V4Ru8Ga3Si (space group Pmmm), -3% uniaxial strain along [010]; r2SCAN meta-GGA; maximum distance from Si to its first-shell neighbors: 2.554 Å; avg. transverse strain ε_T: 0.924 %
orthorhombic zinc metasilicate (space group Ibam, #72), uniaxial strain ∥ [001]: -2%; r2SCAN meta-GGA; maximum distance from Si to its first-shell neighbors: 1.617 Å; avg. transverse strain ε_T: 1.019 %
La2Rh2SiGeN2 (space group Imma), at 2.5 GPa; r2SCAN meta-GGA; maximum distance from Si to its first-shell neighbors: 1.761 Å; relative volume variation: -1.587 %
CaIrO3-type magnesium metasilicate, biaxially strained by -2% in the (001) plane; HSE06 hybrid DFT; maximum distance from Si to its first-shell neighbors: 1.796 Å; relative change in the (001) interplanar spacing: 0.820 %